Calculated properties

| Compound | Symmetry | Case | Functional | Remark | Result |
|---|---|---|---|---|---|
| amorphous Ir65N35 | - | melt-quenched | PBEsol | some light atoms bonded to each other; partly a metal with trapped N2 molecules; its elements have begun to separate, so it may depend on the cell's size; not fully relaxed; a learned potential made the glass | typical distance from each N atom to its closest N neighbor 2.69 Å; typical N–Ir distance (closest Ir to each N) 1.91 Å; typical distance from each Ir atom to its closest Ir neighbor 2.58 Å |
| cubic Ta (tantalum) | Im3̄m, cubic | N atoms dispersed at random in the lattice interstices, 3.0 per 100 lattice sites | PBEsol | - | typical nearest-neighbour N–N separation 5.03 Å; typical interatomic distance from nitrogen to the closest tantalum atom 2.02 Å; typical nearest-neighbour Ta–Ta separation 2.80 Å |
| TiN | Fm-3m | randomly placed N vacancies, 2.9 per 100 lattice sites, or 6% of the N sites | PBEsol | - | typical nearest-neighbour N–N separation 2.96 Å; typical interatomic distance from nitrogen to the closest titanium atom 2.09 Å; typical nearest-neighbour Ti–Ti separation 2.91 Å |
| cubic TiC (titanium carbide) | Fm3̄m, cubic | random distribution of N on the C sublattice, 5.8 per 100 lattice sites, or 12% of the C sites | PBEsol | - | typical nearest-neighbour N–N separation 3.02 Å; typical interatomic distance from nitrogen to the closest carbon atom 3.01 Å; typical interatomic distance from nitrogen to the closest titanium atom 2.13 Å; typical nearest-neighbour C–C separation 3.02 Å; typical interatomic distance from carbon to the closest titanium atom 2.13 Å; typical nearest-neighbour Ti–Ti separation 3.03 Å |
| trigonal Ta₂N (ditantalum nitride) | P3̄m1, trigonal | random distribution of nitrogen vacancies, 12.1 per 100 lattice sites, or 36% of the N sites | PBEsol | a cell changed shape, which a film might not allow | typical nearest-neighbour N–N separation 2.97 Å; typical interatomic distance from nitrogen to the closest tantalum atom 2.09 Å; typical nearest-neighbour Ta–Ta separation 2.81 Å |
| orthorhombic TiSi₂ (titanium disilicide) | Fddd, orthorhombic | N atoms dispersed at random in the lattice interstices, 2.9 per 100 lattice sites | PBEsol | - | typical nearest-neighbour N–N separation 4.68 Å; typical interatomic distance from nitrogen to the closest titanium atom 1.91 Å; typical interatomic distance from nitrogen to the closest silicon atom 1.74 Å; typical nearest-neighbour Ti–Ti separation 3.16 Å; typical interatomic distance from titanium to the closest silicon atom 2.53 Å; typical nearest-neighbour Si–Si separation 2.52 Å |
| WSi2 | I4/mmm | randomly placed interstitial N atoms, 5.8 per 100 lattice sites | PBEsol | - | typical nearest-neighbour N–N separation 3.70 Å; typical interatomic distance from nitrogen to the closest tungsten atom 2.05 Å; typical interatomic distance from nitrogen to the closest silicon atom 1.77 Å; typical nearest-neighbour W–W separation 3.14 Å; typical interatomic distance from tungsten to the closest silicon atom 2.55 Å; typical nearest-neighbour Si–Si separation 2.58 Å |